Simulation summary

crystal & space group & case & functional & remark & result \\
\hline
Na3AgIn2 & Fd-3m & r2SCAN structure & HSE06 hybrid DFT & - & specific Sharvin conductance, (001) plane 0.214 ×10¹⁵ S/m²; specific Sharvin conductance, (110) plane 0.218 ×10¹⁵ S/m²; specific Sharvin conductance, (111) plane 0.212 ×10¹⁵ S/m² \\
LaMgRh & Pnma & at the r2SCAN equilibrium geometry, lattice constants ordered b < a < c & LAK & - & specific Sharvin conductance, (001) plane 0.199 ×10¹⁵ S/m²; specific Sharvin conductance, (100) plane 0.260 ×10¹⁵ S/m²; specific Sharvin conductance, (010) plane 0.349 ×10¹⁵ S/m²; specific Sharvin conductance, (110) plane 0.331 ×10¹⁵ S/m²; specific Sharvin conductance, (101) plane 0.257 ×10¹⁵ S/m²; specific Sharvin conductance, (011) plane 0.345 ×10¹⁵ S/m² \\
Sr5Al9 & R-3m & r2SCAN structure & r2SCAN meta-GGA & - & specific Sharvin conductance, (0001) plane 0.131 ×10¹⁵ S/m²; specific Sharvin conductance, (10-10) plane 0.349 ×10¹⁵ S/m²; specific Sharvin conductance, (11-20) plane 0.354 ×10¹⁵ S/m²; specific Sharvin conductance, (10-11) plane 0.347 ×10¹⁵ S/m² \\
FeB-type YPt & Pnma & r²SCAN geometry, b < c < a setting & r2SCAN meta-GGA & - & specific Sharvin conductance, (001) plane 0.365 ×10¹⁵ S/m²; specific Sharvin conductance, (100) plane 0.490 ×10¹⁵ S/m²; specific Sharvin conductance, (010) plane 0.529 ×10¹⁵ S/m²; specific Sharvin conductance, (110) plane 0.514 ×10¹⁵ S/m²; specific Sharvin conductance, (101) plane 0.415 ×10¹⁵ S/m²; specific Sharvin conductance, (011) plane 0.456 ×10¹⁵ S/m² \\
YRh5 & P6/mmm & - & r2SCAN meta-GGA & not checked against measurements; the lattice has imaginary phonons at 295 K in one or more functionals & specific Sharvin conductance, (0001) plane 1.16 ×10¹⁵ S/m²; specific Sharvin conductance, (10-10) plane 0.869 ×10¹⁵ S/m²; specific Sharvin conductance, (11-20) plane 0.906 ×10¹⁵ S/m²; specific Sharvin conductance, (10-11) plane 1.12 ×10¹⁵ S/m²; orientation-averaged ballistic conductance per unit area 1.04 ×10¹⁵ S/m² \\
MgPd5P & P4/mmm & r2SCAN-relaxed structure & HSE06 hybrid DFT & - & specific Sharvin conductance, (001) plane 0.427 ×10¹⁵ S/m²; specific Sharvin conductance, (100) plane 0.332 ×10¹⁵ S/m²; specific Sharvin conductance, (110) plane 0.351 ×10¹⁵ S/m²; specific Sharvin conductance, (101) plane 0.392 ×10¹⁵ S/m²; specific Sharvin conductance, (111) plane 0.390 ×10¹⁵ S/m² \\
alpha-Ta2C & P-3m1 & r2SCAN-relaxed structure & r2SCAN meta-GGA & - & specific Sharvin conductance, (0001) plane 0.367 ×10¹⁵ S/m²; specific Sharvin conductance, (10-10) plane 0.331 ×10¹⁵ S/m²; specific Sharvin conductance, (11-20) plane 0.328 ×10¹⁵ S/m²; specific Sharvin conductance, (10-11) plane 0.347 ×10¹⁵ S/m² \\
CaRh6As4 & P-6m2 & r2SCAN-relaxed structure & HSE06 hybrid DFT & - & specific Sharvin conductance, (0001) plane 0.416 ×10¹⁵ S/m²; specific Sharvin conductance, (10-10) plane 0.378 ×10¹⁵ S/m²; specific Sharvin conductance, (11-20) plane 0.386 ×10¹⁵ S/m²; specific Sharvin conductance, (10-11) plane 0.395 ×10¹⁵ S/m² \\